DFT results

[DFT-r2SCAN] BaReO3(100) (C2/m): VBM depth below vacuum = 2.76 eV
[r²SCAN+U] low-temperature tetragonal La2NiO4(100): VBM depth below vacuum = 5.20 eV
[DFT-r2SCAN] GeS2 (Cmcm), (130) surface: VBM depth below vacuum = 5.45 eV
[DFT-r2SCAN] ScMoO4F (Pnma), (100) surface: VBM depth below vacuum = 8.85 eV
[DFT-r2SCAN] B3O3N(01-12) (R32): VBM depth below vacuum = 6.61 eV
[DFT-r2SCAN] Ga2V4S7(0001) (R3m): VBM depth below vacuum = 4.05 eV
[DFT-r2SCAN] RbAl(SeO4)2(0001) (P-3): VBM depth below vacuum = 6.17 eV
[DFT-r2SCAN] wurtzite aluminum nitride(10-10): VBM depth below vacuum = 5.79 eV; vs experiment: AlN (P63mc): ionisation energy = 9.5 eV (air-exposed epitaxial film, unchanged after sputter and anneal, synchrotron ARUPS)
[DFT-r2SCAN] SiO2 (P6222), (11-20) surface: VBM depth below vacuum = 8.13 eV; vs experiment: SiO2 (amorphous): ionisation energy = 9.4 eV
[r²SCAN+rVV10] As2TeS2(010) (Cmc2_1): VBM depth below vacuum = 5.17 eV
[DFT-r2SCAN] HfVF6 (Fm-3m), (100) surface: VBM depth below vacuum = 4.71 eV
[DFT-r2SCAN] ilmenite-type CuVO3 (R-3), (0001) surface: VBM depth below vacuum = 4.83 eV